Computed values

ωB97X-D3(BJ) gives gaseous Si(O)H(OH)⁻ (doublet, anion of: hydrido(hydroxo)oxosilicon) a spin population (Hirshfeld) of the terminal hydrogen attached to the central silicon of 0.10 and a Hirshfeld fragment spin population ρ_spin of the hydroxo ligand of 0.08.
r²SCAN predicts that N GB diffusion in fcc Rh (along the Σ7 (321)[-111] symmetric tilt GB) (remark: this method missed its lab check) has an activation energy for diffusion along [-111] (including any defect formation energy) of 0.74 eV, an activation energy for diffusion along [1-45] (including any defect formation energy) of 0.87 eV, a minimum activation energy over directions, referenced to bulk diffusion of -0.49 eV and an activation energy in the easiest direction minus the bulk value, plus the segregation energy of -1.44 eV.
rev-vdW-DF2 predicts that pseudomorphic copper on cobalt (0001) (remark: the same calculation in r2SCAN+rVV10 missed its lab check on wetting) has an energy change per atom on transferring metal from its unstrained bulk to monolayer 1 (negative when it wets) of -0.14 eV, a layer 2 addition energy per atom, relative to the equilibrium bulk metal of 0.00 eV, a layer 3 addition energy per atom, relative to the equilibrium bulk metal of 0.01 eV, a first-monolayer wetting energy per unit area relative to the bulk metal (negative = wetting) of -0.43 J/m^2, an average energy per atom to desorb the whole first monolayer as free atoms of 3.74 eV and a first-monolayer subsurface energy relative to the surface overlayer, per atom (negative if burial is favoured) of 0.47 eV.
LDA predicts that wurtzite-type AlN with indium on 25% of the cation sites, filling adjoining basal planes sequentially (unstrained Al36In12N48 supercell) (remark: the same calculation in r2SCAN+rVV10 missed its lab check) has a thickness-extensional coupling factor squared, k_t² of 4.7 %.
rev-vdW-DF2 gives the reaction 1/2 [RuCl2(CO)3]2(g) + SiH4(g) → Ru(s) + SiCl2(g) + 3 CO(g) + 2 H2(g) (remark: this method missed its lab check, putting depositions too far uphill) an electronic energy of reaction of 2.97 eV, a ΔrG at 200 °C, pi = 1 bar for every gas of -0.40 eV, a ΔrG at 300 °C, pi = 1 bar for every gas of -1.03 eV and a ΔrG at 400 °C, pi = 1 bar for every gas of -1.66 eV.
HSE06 gives a nearest-neighbor F_{N}–V_{Ga} pair in GaN (charge +2, spin 3/2, about Cs symmetry, nucleus: Ga with 4 N at 1.93 to 1.94 Å, 1.93 Å from the atom with the most spin, mean of 2 alike, the lower in isotropic coupling's size of 2 such) (remark: a state with opposed spins is lower; the ground state is unsure; the isotropic part lacks core polarization) an A_iso(⁶⁹Ga) of -35.2 MHz and an axial hyperfine coupling constant b of ⁶⁹Ga (with A∥ = a + 2b) of -0.35 MHz.
PBEsol gives SiC (P63mc, #186) (4H, (11-20)[0001] shear, all other stress components relaxed) (remark: not checked against measurements; in r2SCAN an instability sets in before the peak; the crystal gives way abruptly) an engineering shear strain γm corresponding to the stress maximum of 35 %.
PBEsol gives the Ni vacancy on Ni/Si-terminated fluorite NiSi2(331) (ideal cut, lowest-energy termination) (remark: the same calculation in r2SCAN missed its lab check on pure metals' adatoms; its lowest form is Si vacancy plus Si on Ni's site; which defect holds an off-stoichiometry is unsure; a lower path may exist; this ideal face wouldn't be stable in equilibrium) an activation energy Q for [-110] diffusion, formation plus migration, at exact stoichiometry and 300 °C of 1.63 eV.
transition-state theory on rev-vdW-DF2//r2SCAN+rVV10 gives the reaction [C2H3O2]* + Hf(NMe2)4 → NMe2* + [C2H3O2]Hf(NMe2)3* (Hf(NMe2)4 = tetrakis(dimethylamido)hafnium) at a full inhibitor layer of acetic acid (bound by AcOH + OH* → C2H3O2* + H2O; 5.4 per nm²), less one molecule per cell, on a-Al2O3 slab with 7.2 surface OH per nm² (in-plane cell area 1.11 nm², pressure of the gas 10 Pa) (remark: not checked against measurements; in the adsorbed product the ligand only bridges to the surface; one patch of a glass that a learned potential made; the product can fall back, so it assumes a further step that takes 1 s; the reference layer relaxed to a lower form; the slab has a lower form; with estimated vibrations) a log10 of net reaction events per site per second at 150 °C, disregarding competing reactions of -18.3, a log10 of net reaction events per site per second at 250 °C, disregarding competing reactions of -16.0 and a log10 of net reaction events per site per second at 350 °C, disregarding competing reactions of -15.6.
HSE06 gives an O atom (bonded to 1 Si at 1.62 Å and 1 Hf at 2.02 Å with an angle of 164°; at the interface) in a stack of o-phase HfO2(100) on an amorphous SiO2 layer (remark: one small model of the interface) a ground-state O partial charge from intrinsic atomic orbitals of -0.87 e.
HSE06 + transition-state theory with r2SCAN prefactors gives H interstitial in amorphous Ga-Zn-O (Ga:Zn = 1:2) (number of atoms: 156, sample index: 3) (remark: a learned potential made the glass; the activation energy is too high, to judge by measurements) a common logarithm of the defect's diffusion coefficient in cm² s⁻¹, charge state +1, 100 °C of -18.9, a common logarithm of the defect's diffusion coefficient in cm² s⁻¹, charge state +1, 200 °C of -15.0, a common logarithm of the defect's diffusion coefficient in cm² s⁻¹, charge state +1, 300 °C of -12.5 and a common logarithm of the defect's diffusion coefficient in cm² s⁻¹, charge state +1, 400 °C of -10.8.
PBE0-D3(BJ) gives the gas-phase reaction Sr(dmap)2 → Sr(dmap) + dmap (dmap: 1-dimethylamino-2-propoxo) a R(Sr-O_LG) in the reactant, LG = leaving group of 2.236 Å, a R(Sr-N_LG) in the reactant, LG = leaving group of 2.688 Å, a Σ(Wiberg-Mayer bond orders) to the leaving ligand of 0.37, a net Bader charge on the leaving group in the reactant of -0.80 e and a vertical electronic dissociation energy (unrelaxed fragments) of 452 kJ/mol.
PBEsol gives a free-standing (111) nanofilm (thickness 0.4 nm) of Co (Fm-3m, #225) (conduction along [10-1] at 300 K, 2 atomic planes thick) (remark: not checked against measurements) a ballistic-limit G/W (chemical potential shift Δμ = -0.2 eV) of 7.43 G₀/nm, a ballistic-limit G/W (chemical potential shift Δμ = -0.1 eV) of 7.11 G₀/nm, a ballistic-limit G/W (chemical potential shift Δμ = +0.1 eV) of 6.52 G₀/nm and a ballistic-limit G/W (chemical potential shift Δμ = +0.2 eV) of 6.27 G₀/nm.
r2SCAN+rVV10 gives a 5-layer stack of WSe2 in AbA BcB AbA BcB CbC stacking (stacking listed bottom to top, anions in uppercase) (remark: not checked against measurements) a binding energy per pair of adjacent layers of 22.04 meV/Å², an out-of-plane potential difference (top minus bottom, in vacuum) of -48.2 mV and an out-of-plane polarization P_2D (positive upward) of -0.427 pC/m.
r2SCAN+rVV10 predicts that the reaction BuSH → SBu* + H* (by S-H scission, opening one of the surface's Si-O bonds; BuSH = butanethiol) on dried amorphous SiO2, with strained, exposed Si and 1.4 free OH per nm² (1.45 nm² cell) (remark: not checked against measurements; one patch of a glass that a learned potential made; the slab has a lower form) has a final-state energy with products adsorbed, relative to reactants at infinite separation of -2.00 eV.
r2SCAN+rVV10 predicts that MoOCl4 adsorbed on H-passivated Si(100)-2×1 with each dimer atom bonded to one H (surface cell area 1.18 nm²) (remark: an electron probably moves on adsorption) has a d(Mo_ads–H_surf), shortest of 2.23 Å.
ωB97M-V//r2SCAN+rVV10 gives the reaction [C6H4N3]* + HfCl4 → Cl* + [C6H4N3]HfCl3 at a full inhibitor layer of benzotriazole (bound by benzotriazole + NH2* → C6H4N3* + NH3; 3.4 per nm²), less one molecule per cell, on NH2/NH-terminated amorphous Si3N4 (4.3 NH2/nm², 4.3 NH/nm²) (surface cell area 1.16 nm²) (remark: not checked against measurements; its edge-sharing tetrahedra may be unusually reactive; one patch of a glass that a learned potential made; the slab has a lower form) a final-state energy with products adsorbed, relative to reactants at infinite separation of -1.09 eV and a ΔE_rxn (separated reactants → separated products) of 0.26 eV.
r2SCAN+rVV10 gives the reaction Si-Si + H2O → Si-OH + H-Si of one molecule with one Si-Si bond in a-Si:H with C_H = 10 at.% (simulation cell: H12Si108) (at one 2.37 Å bond picked as typical, with the attacked Si bonded to 4 Si, and the leaving Si to 4 Si at angles of 90°, 96° and 116° to the bond, with the molecule beside it, before it reacts) (remark: a learned potential made the glass) a Si–Si distance between the attacked center and the leaving atom of 2.41 Å, a distance from the molecule-derived O to the attacked Si site of 3.00 Å, a distance between the attacking molecule's oxygen and the transferring hydrogen of 0.98 Å and a leaving Si–transferred H separation of 2.42 Å.
r2SCAN ΔSCF on r2SCAN+rVV10 geometries gives a surface Ti atom (bonded to 6 O; 1.4 Å below the surface's top heavy atom; one of 6 alike) of bare anatase TiO2(101) (remark: less sure for a transition metal in a compound) a XPS chemical shift of Ti 2p3/2 from the substrate component of 0.06 eV, an initial-state Ti 2p3/2 chemical shift referenced to the substrate signal of -0.14 eV and a final-state component of the Ti 2p3/2 CLS (referenced to the substrate line) of 0.20 eV.
HSE06 predicts that Mn on W's site beside an adatom of H in free-standing monolayer 2H-WS2 (remark: such sites, shapes and spins missed their lab check) has a Bader (QTAIM) charge of the Mn atom, q = -1 of 1.15 e, a nearest-neighbour H–S distance in charge state -1 of 1.35 Å, a height of the H atom above the outermost atomic plane (q = -1) of 1.09 Å, a Bader (QTAIM) charge of the H atom, q = -1 of 0.00 e, a total spin magnetisation (q = -2) of 4 μB and a nearest-neighbour Mn–S distance in charge state -2 of 2.30 Å.
r2SCAN ΔSCF on r2SCAN+rVV10 geometries gives a surface Hf atom (bonded to 5 O, and to F of the adsorbate; 1.2 Å below the adsorbate-free surface's top heavy atom) beside reacted WF6 (split into F5W (on Hf and O) and F (on Hf)) on bare, unpassivated (-111) surface of the monoclinic polymorph of HfO2 (surface coverage 0.76 nm⁻²) (remark: its lab check passed, but had no case like this; other products may be lower; less sure for a transition metal in a compound) a XPS chemical shift of Hf 4f7/2 from the substrate component of 0.42 eV, an initial-state Hf 4f7/2 chemical shift referenced to the substrate signal of 0.29 eV and a final-state component of the Hf 4f7/2 CLS (referenced to the substrate line) of 0.13 eV.
scalar-relativistic r2SCAN gives a neutral F atom interacting with a neutral S atom in vacuum (lowest state found, referenced to the free atoms) (remark: not checked against measurements) an interatomic potential energy U(r) at r = 0.8 Å of 71.55 eV, an interatomic potential energy U(r) at r = 0.9 Å of 37.59 eV, an interatomic potential energy U(r) at r = 1 Å of 18.62 eV, an interatomic potential energy U(r) at r = 1.1 Å of 7.983 eV, an interatomic potential energy U(r) at r = 1.2 Å of 2.059 eV and an interatomic potential energy U(r) at r = 1.3 Å of -1.169 eV.
harmonic transition-state theory on optB88-vdW//rev-vdW-DF2 gives the surface reaction HF(ads) → F(ads) + H(ads) on Al-terminated θ-CuAl2(001) (remark: the same calculation in rev-vdW-DF2 missed its lab check on barriers; the saddle is mainly another motion than the bond's breaking) a log10(kf/s⁻¹) at 200 °C of 12.4, a log10(kf/s⁻¹) at 300 °C of 12.5, a log10(kf/s⁻¹) at 400 °C of 12.6, a log10 kb (s⁻¹ per site, unit coverages) at 300 °C of -3.2 and a log10 of the reactive sticking coefficient at 300 °C of -0.3.
r²SCAN gives H interstitial in amorphous In-Ga-Zn-O (In:Ga:Zn = 1:1:4) (charge state 0, H bonded to two Zn atoms (1.78 and 1.79 Å), closest O 2.38 Å away from H) (remark: a learned potential made the glass) a Bader charge of H of -0.20 e.